Calculated properties

triclinic ReB2S4(012) slab (space group P-1, triclinic); r2SCAN+rVV10; surface energy per unit area 0.44 J/m2
trigonal CaLuCuZn3As4(11-20) slab (space group P3m1, trigonal); r2SCAN; surface energy per unit area 0.83 J/m2
trigonal SrZnBiH(01-12) slab (space group P3m1, trigonal); r2SCAN (remark: perhaps lowered by a distortion); surface energy per unit area 0.69 J/m2
trigonal LiMg2SbP(10-13) slab (space group P3m1, trigonal); r2SCAN+rVV10; surface energy per unit area 0.33 J/m2
monoclinic Hf8C3N2(110) slab (space group C2/m, monoclinic); r2SCAN; surface energy per unit area 2.35 J/m2
tetragonal K2NaGaH2F4(001) slab (space group I4/mmm, tetragonal); r2SCAN+rVV10; surface energy per unit area 0.53 J/m2
CrB-type YGe(101) slab; r2SCAN; surface energy per unit area 1.03 J/m2
hexagonal ScMoC2(10-13) slab (space group P63/mmc, hexagonal); r2SCAN; surface energy per unit area 2.21 J/m2